{"formula": "alpha-Al2O3", "sg": "R-3c", "case": "F on O's site next to a vacancy of O, net spin 0 μB at charge +3 and 1 μB at charge +2, in a metastable form at charge +2", "xc": "DD-r2SCAN", "remark": "the pair isn't bound at some charges; such values missed their lab check", "FWHM at 0 K of the luminescence from electron capture by a centre of charge +3 [eV]": 0.77, "emission FWHM at 0 K for hole capture in charge state +2 [eV]": 0.80}
{"formula": "Si", "case": "arsenic–silicon defect pair (As_Si–Siᵢ), net spin 1 μB at charge +2 and 0 μB at charge +1, in a metastable form at charge +1", "xc": "HISS", "remark": "one charge is never the lowest (negative U); it has rearranged away from the named sites; the pair isn't bound at some charges; such values missed their lab check", "FWHM at 0 K of the luminescence from electron capture by a centre of charge +2 [eV]": 0.13, "emission FWHM at 0 K for hole capture in charge state +1 [eV]": 0.19}
{"formula": "AlN", "case": "tungsten-on-aluminum substitution (WAl), net spin 0 μB at charge +3 and 1 μB at charge +2", "xc": "DD-r2SCAN", "remark": "such values missed their lab check", "FWHM at 0 K of the luminescence from electron capture by a centre of charge +3 [eV]": 0.54, "emission FWHM at 0 K for hole capture in charge state +2 [eV]": 0.56}
{"formula": "monoclinic HfO2", "sg": "P21/c", "case": "vacancy of Hf next to a vacancy of O, on the O site with 3 Hf neighbours at a mean 2.08 Å, net spin 1 μB at charge +1 and 0 μB at charge 0", "xc": "DFT-HSE06", "remark": "such values missed their lab check", "FWHM at 0 K of the luminescence from electron capture by a centre of charge +1 [eV]": 0.49}
{"formula": "4H-CSi", "case": "magnesium–carbon defect pair (Mg_Si–Cᵢ), on the quasi-cubic site of Si, net spin 0 μB at charge +2 and 1 μB at charge +1, in a metastable form at charge +2", "xc": "DD-r2SCAN", "remark": "it has rearranged away from the named sites; the same atoms are lower as another defect; such values missed their lab check", "FWHM at 0 K of the luminescence from electron capture by a centre of charge +2 [eV]": 0.44}
{"formula": "beta-N₄Si₃", "sg": "P6₃/m, #176", "case": "carbon–carbon defect pair (CSi–CSi), net spin 1 μB at charge -1 and 0 μB at charge -2, in a metastable form at charge -2", "xc": "DD-r2SCAN", "remark": "one charge is never the lowest (negative U); such values missed their lab check", "FWHM at 0 K of the luminescence from electron capture by a centre of charge -1 [eV]": 0.50, "emission FWHM at 0 K for hole capture in charge state -2 [eV]": 0.76}
{"formula": "monoclinic Ga₂O₃", "case": "beryllium–vacancy defect pair (BeGa–VO), on the Ga site with 4 O neighbours at a mean 1.84 Å and the O site with 3 Ga neighbours at a mean 1.91 Å, net spin 1 μB at charge 0 and 0 μB at charge -1, in a metastable form at charge -1", "xc": "DFT-HSE06", "remark": "one charge is never the lowest (negative U); the host also self-traps holes; such values missed their lab check", "emission FWHM at 0 K for hole capture in charge state -1 [eV]": 0.55}
{"formula": "wurtzite GaN", "sg": "P63mc", "case": "Ca on Ga's site next to a vacancy of Ga, net spin 2 μB at charge +2 and 1 μB at charge +1", "xc": "DFT-HSE06", "remark": "the same atoms are lower as another defect; such values missed their lab check", "FWHM at 0 K of the luminescence from electron capture by a centre of charge +2 [eV]": 0.32}
{"formula": "ordered Hf₀.₅Zr₀.₅O₂", "sg": "Pc, #7", "case": "magnesium–vacancy defect pair (MgHf–VO), on the O site with 2 Hf + 2 Zr neighbours at a mean 2.19 Å, net spin 1 μB at charge -1 and 0 μB at charge -2, in a metastable form at charge -1", "xc": "DFT-r2SCAN", "remark": "the host also self-traps holes; such values missed their lab check", "emission FWHM at 0 K for hole capture in charge state -2 [eV]": 0.48}
{"formula": "monoclinic O₂Zr", "sg": "P2₁/c, #14", "case": "platinum-on-zirconium substitution (PtZr), net spin 1 μB at charge -1 and 0 μB at charge -2, in a metastable form at charge -2", "xc": "DFT-r2SCAN", "remark": "one charge is never the lowest (negative U); the host also self-traps holes; such values missed their lab check", "emission FWHM at 0 K for hole capture in charge state -2 [eV]": 0.52}
{"formula": "argutite (GeO₂)", "case": "iron-on-germanium substitution (FeGe), net spin 4 μB at charge 0 and 5 μB at charge -1, in a metastable form at charge 0", "xc": "DFT-HSE06", "remark": "such values missed their lab check", "FWHM at 0 K of the luminescence from electron capture by a centre of charge 0 [eV]": 0.71}
{"formula": "hafnon (HfO₄Si)", "case": "silicon on the hafnium site (SiHf), net spin 1 μB at charge -1 and 0 μB at charge -2", "xc": "HISS", "remark": "such values missed their lab check", "emission FWHM at 0 K for hole capture in charge state -2 [eV]": 0.71}
{"formula": "Ge", "case": "substitutional palladium (PdGe), net spin 1 μB at charge +1 and 0 μB at charge 0", "xc": "HISS", "remark": "the spin is unsure; such values missed their lab check", "FWHM at 0 K of the luminescence from electron capture by a centre of charge +1 [eV]": 0.09}
{"formula": "AsGa", "case": "tin–vacancy defect pair (SnGa–VAs), net spin 0 μB at charge 0 and 1 μB at charge -1", "xc": "DD-r2SCAN", "remark": "the same atoms are lower as another defect; such values missed their lab check", "emission FWHM at 0 K for hole capture in charge state -1 [eV]": 0.11}
{"formula": "cubic C", "sg": "Fd-3m, #227", "case": "substitutional sulfur (SC), net spin 0 μB at charge 0 and 1 μB at charge -1", "xc": "DD-r2SCAN", "remark": "a lower electronic state was found; such values missed their lab check", "emission FWHM at 0 K for hole capture in charge state -1 [eV]": 0.32}
{"formula": "cubic BN", "sg": "F-43m, #216", "case": "hydrogen in an interstitial position (Hᵢ), net spin 1 μB at charge 0 and 0 μB at charge -1, in a metastable form at charge 0", "xc": "DFT-r2SCAN", "remark": "such values missed their lab check", "FWHM at 0 K of the luminescence from electron capture by a centre of charge 0 [eV]": 0.54, "emission FWHM at 0 K for hole capture in charge state -1 [eV]": 0.78}